Calculated properties

| crystal | system | theory | remark | solution energy (taking up monoclinic HfO2 and giving off monoclinic ZrO2) [eV per Hf] |
|---|---|---|---|---|
| substrate-free ZrO₂ film with a thickness of 6 cation layers, cut parallel to the (100) plane of the polar Pca21 crystal | polar axis c, 1×2 cell, bare surfaces, 1 Hf substituting for Zr per 51 Å² cell, dopants in the second cation layer | one-shot HSE06 on r2SCAN+rVV10 orbitals and geometries | not checked against measurements; the doped film is only metastable | 0.035 |